First-principles data

tetragonal Rb<sub>4</sub>PbSnGe<sub>2</sub> [I-4, tetragonal]
functional: the study of doping limits (r2SCAN+rVV10, against HSE06's band edges)
p-type doping limit above the valence-band top: -0.52 eV
n-type doping limit below the conduction-band bottom: -0.19 eV

tetragonal ZnSi<sub>3</sub>C<sub>2</sub>N<sub>2</sub> [P-4m2, tetragonal], (001) surface
functional: DFT-r2SCAN
remark: may be polar
surface energy: 3.4 J/m²

hexagonal La<sub>3</sub>CdAlS<sub>7</sub> [P6<sub>3</sub>, hexagonal]
functional: r2SCAN+rVV10
magnetic moment: 0.0 μB per atom

Heusler Ni<sub>2</sub>NbSn, (110) surface, without spin polarization
functional: DFT-r2SCAN
surface energy: 1.4 J/m²

hexagonal AcPd<sub>3</sub>Be<sub>2</sub> [P6/mmm, hexagonal]
functional: DFT-r2SCAN
magnetic moment: 0.0 μB per atom

ZrTaOs2 [Fm-3m]
functional: r2SCAN+rVV10
shear modulus: 72 GPa
Young's modulus: 199 GPa

tetragonal TcSn<sub>15</sub>Ge<sub>32</sub>Si<sub>16</sub> [P-4, tetragonal]
functional: DFT-r2SCAN
formation energy: 0.1 eV per atom

AlB2-type UB<sub>2</sub>
functional: DFT-r2SCAN
formation energy: -0.6 eV per atom
expt.: formation enthalpy = -164.43 kJ/mol, or -0.56807 eV/atom (298 K)